amorphous InGaZnO4, Ga atom (neighbours O at 1.84, 1.85 and 1.87 Å; H at 1.57 Å; nearest metal Zn at 2.96 Å; 1.57 Å from the defect) at an O vacancy holding one H (charge +1; as H on metal; the missing O was bonded to 1 In, 1 Ga and 2 Zn; nearest metals Ga at 1.9 Å, In at 2.3 Å, Zn at 2.6 Å, Zn at 3.1 Å and In at 3.6 Å) by LAK ΔSCF on r2SCAN geometries (remark: not checked against measurements; a learned potential made the glass; includes a lasting rearrangement of the glass; without the cell's charged background, about 0.2 eV higher per unit of positive charge) → Ga 2p core-level binding energy shift relative to the Ga average in the defect-free film -0.14 eV